DFT results

## Ba2Ag2Sn (No. 15)
r2SCAN+D3(BJ) results
remark: doubtful: it includes the strain energy of another functional's geometry
formation energy from the elements: -0.5 eV per atom

## Mg4GaSn5 (P4/mmm)
HSE06 hybrid DFT results
remark: doubtful: it includes the strain energy of another functional's geometry
formation energy from the elements: 0.0 eV per atom

## RbNaTlBi (No. 160)
rev-vdW-DF2 results
remark: doubtful: it includes the strain energy of another functional's geometry
formation energy from the elements: -0.3 eV per atom

## In2SbBi (No. 122)
rSCAN results
remark: doubtful: it includes the strain energy of another functional's geometry
formation energy from the elements: -0.2 eV per atom

## Cs2GeBr5I (No. 107)
PET-OMat-S (machine-learned potential) results
formation energy from the elements: -1.2 eV per atom

## Ca3In2As4 (No. 12)
DFT (PBEsol) results
formation energy from the elements: -0.8 eV per atom

## LiAlO2 (I41/amd)
LAK results
remark: doubtful: it includes the strain energy of another functional's geometry
formation energy from the elements: -3.0 eV per atom
expt.: LiAlO2 (γ, P41212): formation enthalpy -1188.7 kJ/mol (298.15 K, solution calorimetry)

## ordered Hf2NiAs0.75P0.25 (No. 8)
r2SCAN meta-GGA results
formation energy from the elements: -0.9 eV per atom

## ordered InTe0.375Se0.375S0.25, two-dimensional crystal
DFT (PBEsol) results
formation energy from the elements: -0.4 eV per atom

## Sc2RuSn (No. 123)
r2SCAN meta-GGA results
formation energy from the elements: -0.7 eV per atom

## ZrSn4S10 (C2/m), sheet, 1 layer
PET-OMAD-S+D3(BJ) (machine-learned potential) results
formation energy from the elements: -0.7 eV per atom

## LaAgSeTe (No. 14)
r2SCAN meta-GGA results
formation energy from the elements: -1.4 eV per atom

## AcCN2F (No. 11)
mBEEF results
remark: doubtful: it includes the strain energy of another functional's geometry
formation energy from the elements: -1.9 eV per atom

## KAgF5 (No. 12)
DFT (PBEsol) results
formation energy from the elements: -1.5 eV per atom

## ZrIn2Ga (I4/mmm)
HSE06 hybrid DFT results
remark: doubtful: it includes the strain energy of another functional's geometry
formation energy from the elements: -0.4 eV per atom

## Nb5Mn4Ru (No. 123)
r2SCAN meta-GGA results
formation energy from the elements: -0.1 eV per atom